Simulation summary

C10H3Br2Cl2IN2 (P1), at 1 GPa by rVV10 => calculated smallest direct gap 2.860 eV
MgBaPH (P4/nmm) by SCAN+rVV10 => formation energy -0.98 eV/atom